Q: What does PBEsol give for HfMoSi (Pnma, no. 62)?
A: The cell length a is 6.912 angstrom, the cell length b is 3.461 angstrom, the cell parameter along the c axis is 8.138 angstrom, the calculated density is 10.32 g/cm^3, the average nearest-neighbour interatomic distance is 2.568 angstrom and the shortest interatomic contact is 2.496 angstrom.

Q: What does vdW-DF-C09 give for v_{As}^0 in Nb2CAs MAX phase (32-atom host supercell, chemical potentials taken from the elemental phases) (remark: doubtful: it includes the strain energy of another functional's geometry)?
A: The formation enthalpy is 2.81 eV.

Q: What does PBEsol give for Sr2HfTiO6 (I4/m, no. 87)?
A: The average volume per atom is 12.6 Å³ per atom.

Task: estimate the PET-MAD-S 1.6 (machine-learned potential) result for a (10-10) slab of AlN (slab thickness = 13.5 Å).
Answer: γ_surf 2.36 J/m^2